Within AM05, Mg6AsP2Br3 (space group #155) is found to have a volume per atom of 25.5 Å³ per atom.
Within DFT (PBEsol), GaAlIn4P4As2 (space group #3) is found to have a length of lattice vector a of 5.796 angstrom, a unit-cell edge length b of 5.799 angstrom and a c-axis lattice parameter of 9.182 angstrom.